Simulation summary

When the reaction O-H* + Hf(OtBu)4 → O-Hf(OtBu)3* + tBuOH (Hf(OtBu)4 = tetrakis(tert-butoxo)hafnium) at a full inhibitor layer of (dimethylamino)trimethylsilane (bound by SiMe3(NMe2) + H* → SiC3H9* + C2H7N; 2.5 per nm²) on amorphous HfO2 with 6.7 OH/nm² (1.19 nm² supercell) is calculated with rev-vdW-DF2//r²SCAN+rVV10 (remark: not checked against measurements; a surface atom is drawn up, over an unknown barrier; one patch of a glass that a learned potential made; the top may be a constrained point on the way into the layer), the ETS − E(separated reactants) is 0.61 eV and the ΔETS = ETS(with inhibitor) − ETS(without inhibitor), best site on each surface is 2.12 eV. When HF2⁻ attack on Si(OSiH3)(SiH3)2–H (molecular model of native silicon oxide) in water with rupture of the Si–H bond (1 M etchant, 3 more waters treated explicitly, associative channel) is calculated with ωB97M-V/C-PCM//B3LYP-D4 (remark: this method missed its lab check), the ΔGRC relative to isolated reactants (T = 25 °C) is 41.0 kJ mol⁻¹, the free energy of the adduct intermediate relative to the isolated reactants at 25 °C is 37.6 kJ mol⁻¹, the Gibbs energy of the second transition state relative to the separated reactants (Si-F forms, Si-H breaks and H transfer, 25 °C) is 72.1 kJ/mol and the relative Gibbs energy of the post-reaction complex (25 °C, separated reactants as zero) is -72.7 kJ mol⁻¹. We ran r²SCAN ΔSCF on r²SCAN+rVV10 geometries on an O atom (in OH; bonded to H, and to Si of the surface) of reacted CF3COOH (split into OH (on Si) and C2F3O (on Ni and Si)) on bare NiSi(010), in the setting Pnma, whose b is the shortest axis (coverage 0.89 per nm²) (remark: its lab check passed, but had no case like this; the thin slab distorts; the surface is metastable, as it has a lower form; other products may be lower) and found that its O 1s XPS peak position on a Fermi-referenced binding-energy scale calibrated with one measured line is 531.27 eV. When a pair of neutral Sr and Zr atoms in vacuum (spin treatment: unrestricted, state: lowest found) is calculated with scalar-relativistic CCSD(T) (remark: unlike r2SCAN's), the number of unpaired electrons (nα − nβ) at r = 1.2 Å is 4, the number of unpaired electrons (nα − nβ) at r = 2 Å is 0.00 and the number of unpaired electrons (nα − nβ) at r = 2.2 Å is 0.00.